With PBE+D3(BJ), we obtain for cubic SrF2 [Fm-3m] (-1.6% biaxial strain in the (110) plane) a computed minimum direct band gap of 7.082 eV.
Calculations on WHfLi2O6 [P4/m] with revPBE yield a volume of 12 A^3/atom.
Calculations on Pb3C2Ge [P3m1] with PBE+SOC yield a ΔEf of 1.2 eV atom⁻¹.
With rVV10, we obtain for Zn5Ge3O8 [Cm] a ⟨dNN⟩ (Zn site, 4-fold coordination) of 2.060 Å.
With PET-OMat-S (machine-learned potential), we obtain for Os2Sc [P6_3/mmc] (uniaxial strain ∥ [1-100]: +1.5%) a strain energy Es of 1.885 meV/atom and an axial stress under uniaxial loading (tensile positive) of 2.408 GPa.
Calculations on InBiLa2O6 [P-6m2] with MACE-MPA-0 (machine-learned potential) yield a C44 of 46.66 GPa, a νH of 0.339, an isotropic aggregate VP of 4.928 km/s, a transverse acoustic velocity vT in polycrystalline form of 2.432 km/s and a Debye temperature from elastic constants of 315.6 K.
Calculations on an ultrathin sheet of RhO2 with PBEsol yield an electron work function of 6.9 eV.
With SevenNet-0 (machine-learned potential), we obtain for antiperovskite GaCr3N ((001)-plane biaxial strain: -3.6%, cell clamped out of plane) a minimum optical phonon frequency ω_min at the Γ point (imaginary modes negative) of -56.09 cm⁻¹.
With LDA, we obtain for CdPb2CuO4 [P4mm] (at 1 GPa) (remark: doubtful) a density of states within about 0.2 eV of the Fermi energy of 0.204 states/eV per atom.
With PW91+U, we obtain for cubic perovskite MoBaO3 (at 10 GPa) a density of states within about 0.2 eV of the Fermi energy of 0.371 states/eV per atom.
Calculations on VTaS5 [Pm] with PBEsol yield a density of states within about 0.2 eV of the Fermi energy of 0.492 states/eV per atom.
With LDA, we obtain for Cu4SnAs [P4mm] a density of states within about 0.2 eV of the Fermi energy of 0.302 states/eV per atom.